Simulation summary

- diamond cubic Si (Fd-3m), Au on Si's site next to N on Si's site, charge 0, spin 1, about C3v symmetry, nucleus: Si with 4 Si at 2.36 Å, 5.9 Å from the atom with the most spin, mean of 3 alike: DD-PBE0 on HSE06 geometries (remark: the ground state is unsure) spin-up minus spin-down electron count in the atom's Voronoi cell 0.020 electrons
- alpha-quartz SiO2 (P3221), B on Si's site next to Ge on Si's site, charge 0, spin 1/2, about C1 symmetry, nucleus: Si with 4 O at 1.61 Å, 4.26 Å from the atom with the most spin: DD-PBE0 on HSE06 geometries spin-up minus spin-down electron count in the atom's Voronoi cell 0.000 electrons
- β-Si₃N₄, arsenic-for-silicon substitution, charge -2, spin 1/2, about C1 symmetry, nucleus: Si with 4 N at 1.70 to 1.76 Å, 2.91 Å from the atom with the most spin: PBEsol on HSE06 geometries (remark: this charge is never the stable one) spin-up minus spin-down electron count in the atom's Voronoi cell 0.015 electrons
- ZnO, vacancy-copper pair (V_Zn–Cu_Zn), charge +1, spin 2, about C1 symmetry, nucleus: Cu with 4 O at 1.82 to 1.94 Å, part of the defect and with the most spin: r2SCAN on HSE06 geometries (remark: the ground state is unsure; sensitive to the k-mesh) spin-up minus spin-down electron count in the atom's Voronoi cell 0.907 electrons
- 4H-SiC (P6₃mc), vacancy-titanium pair (V_C–Ti_Si), 4H polytype, charge +1, spin 1/2, on the hexagonal site of C and the quasi-cubic site of Si, about Cs symmetry, nucleus: Ti with 3 C at 2.00 to 2.13 Å, part of the defect and with the most spin: PBEsol on HSE06 geometries spin-up minus spin-down electron count in the atom's Voronoi cell 0.375 electrons
- monoclinic HfO2 (P21/c), C on O's site next to C on O's site, charge -1, spin 1/2, on the O site with 4 Hf at a mean 2.20 Å and the O site with 3 Hf at a mean 2.08 Å, about C1 symmetry, nucleus: Hf with 6 O at 2.02 to 2.51 Å and 1 C at 2.23 Å, 2.23 Å from the atom with the most spin: DD-PBE0 on HSE06 geometries spin-up minus spin-down electron count in the atom's Voronoi cell 0.072 electrons
- monoclinic HfZrO₄ (Pc), aluminum-for-zirconium substitution, polar orthorhombic phase, Hf and Zr in alternate (001) planes, charge +1, spin 1, about C1 symmetry, nucleus: O with 1 Al at 1.93 Å, 2 Hf at 2.13 to 2.42 Å and 1 Zr at 2.32 Å, 2.7 Å from the atom with the most spin: r2SCAN on HSE06 geometries (remark: a lower, rearranged state exists) spin-up minus spin-down electron count in the atom's Voronoi cell 0.052 electrons
- zinc-blende SiGe (F-43m), B on Ge's site next to a vacancy of Si, an ordered alloy, charge 0, spin 1/2, about Cs symmetry, nucleus: Ge with 3 Si at 2.39 to 2.40 Å, with the most spin: HSE06 spin-up minus spin-down electron count in the atom's Voronoi cell 0.452 electrons, Ns↑ − Ns↓ in the atom's PAW sphere 0.046 electrons, PAW-sphere p spin population of the atom 0.204 electrons, d-orbital spin population in the atom's PAW sphere -0.001 electrons
- monoclinic ZrO₂, titanium-for-zirconium substitution, charge -2, spin 1, about C1 symmetry, nucleus: Zr with 7 O at 1.98 to 2.32 Å, 3.93 Å from the atom with the most spin: r2SCAN on HSE06 geometries spin-up minus spin-down electron count in the atom's Voronoi cell 0.025 electrons